Within r2SCAN, Ni₄NaP₃ [No. 123] is found to have a magnetic moment of 0.00 Bohr magnetons per atom.
Within r2SCAN+D4, ZrCl₂ (zirconium dichloride) [No. 10] is found to have a magnetic moment of 0.00 Bohr magnetons per atom.